First-principles data

V_O–2H complex near the interface of a-SiO2 on a-InGaZnO4, 2.2 angstroms inside the InGaZnO4 (amorphous) from interface 2 | hybrid DFT (HSE06) (remark: one site in one model; one charge is only metastable; the glass itself may hold the carrier; the passivant doesn't stay bonded at the defect; a nearby site is lower; a lower state of another sort isn't counted; includes a wider rearrangement of the stack; an unsure charge correction; this method missed its lab check) | defect level (+4/+3) above EV of a-InGaZnO4 3.55 eV | defect level (+4/+2) above EV of a-InGaZnO4 2.77 eV